Simulation summary

formula, space group, case, theory, remark, result
IrPdNiSi6, Imm2, -, PET-OMat-S (machine-learned potential), without LO-TO splitting, highest zone-center phonon frequency 383 cm-1
Cs6PAs, P-6m2, -, PET-OMat-S (machine-learned potential), without LO-TO splitting, highest zone-center phonon frequency 114 cm-1
trigonal In2AlAs2Sb, P3m1, -, PBEsol, without LO-TO splitting, highest zone-center phonon frequency 303 cm-1
BiSbO4, Cmmm, -, PBE, -, lattice constant a 7.195 Å; lattice constant b 7.434 Å; lattice constant c 3.310 Å; density 7.406 g/cm³; mean distance to the nearest neighbour 2.073 Å; shortest distance from Sb to its first shell of neighbours 1.973 Å
MoTe2, -, "sheet, +4% biaxial strain in its plane", HSE06, -, ionization energy 5.4 eV
SrFe2Ta2O9, Cmc21, -, PBE+U, -, net magnetic moment 0.0 μB/atom
monoclinic Zr2Ti2CoPt intermetallic, C2/m, -, PBEsol, -, volume 17 Å³/atom
tetragonal strontium aluminum lead oxide SrAl2PbO6, P4/mmm, -, SevenNet-l3i5 (machine-learned potential), -, bulk modulus 161 GPa